Computed values

r2SCAN meta-GGA gives a (310)-oriented FeCo4 surface [I4/m] (remark: on (310), O next to Co and Fe, H to Co) a r2SCAN activation energy for dissociation of adsorbed H2O of 0.74 eV, a r2SCAN E_act for surface dissociation of H2O (gas-phase initial state) of 0.20 eV, a r2SCAN dissociative adsorption energy of H2O (adjacent fragments) of -1.53 eV and a DFT-r2SCAN transition-state energy for bond cleavage in H2O of 0.204 eV.

r2SCAN meta-GGA gives a (10-10)-oriented LaRu3B2 surface [P6/mmm] (remark: on (10−10), O next to La, H to Ru) a r2SCAN activation energy for dissociation of adsorbed H2O of 0.47 eV and a DFT-r2SCAN transition-state energy for bond cleavage in H2O of -0.503 eV.

r2SCAN meta-GGA gives a (20-21)-oriented LiNi6Si4 surface [P-6m2] (remark: on the NiSi side of (20−21), O next to Li and Ni, H to Ni) a r2SCAN activation energy for dissociation of adsorbed H2O of 0.52 eV and a DFT-r2SCAN transition-state energy for bond cleavage in H2O of -0.117 eV.

r2SCAN meta-GGA predicts that a (221)-oriented Mg2Pt5Ge surface [Cmmm] (remark: on (221), O next to Mg, H to Mg and Pt) has a r2SCAN activation energy for dissociation of adsorbed H2O of 0.82 eV and a DFT-r2SCAN transition-state energy for bond cleavage in H2O of -0.032 eV.

r2SCAN meta-GGA gives a (0001)-oriented MAX-phase Ta2GaC surface (remark: on the Ta side of (0001), next to Ta) a r2SCAN activation energy for dissociation of adsorbed H2O of 0.35 eV, a r2SCAN dissociative adsorption energy of H2O (adjacent fragments) of -2.83 eV and a DFT-r2SCAN transition-state energy for bond cleavage in H2O of -0.416 eV.

r2SCAN meta-GGA predicts that a (111)-oriented CrB-type tantalum monoboride surface (remark: on (111), O next to Ta, H to B and Ta) has a r2SCAN activation energy for dissociation of adsorbed H2O of 0.42 eV, a r2SCAN dissociative adsorption energy of H2O (adjacent fragments) of -1.98 eV and a DFT-r2SCAN transition-state energy for bond cleavage in H2O of -0.637 eV.

r2SCAN meta-GGA predicts that a (111)-oriented barium nickel tungstate surface [Fm-3m] (remark: on (111), O next to Ba and Ni, H to Ba, Ni and O) has a r2SCAN activation energy for dissociation of adsorbed H2O of 0.22 eV and a DFT-r2SCAN transition-state energy for bond cleavage in H2O of -0.55 eV.

r2SCAN meta-GGA gives a (0001)-oriented Sn4As3 surface [R-3m] (remark: on (0001), nearest to As and Sn) a r2SCAN activation energy for dissociation of adsorbed H2O of 1.17 eV, a r2SCAN E_act for surface dissociation of H2O (gas-phase initial state) of 1.05 eV, a r2SCAN dissociative adsorption energy of H2O (adjacent fragments) of 0.91 eV and a DFT-r2SCAN transition-state energy for bond cleavage in H2O of 1.048 eV.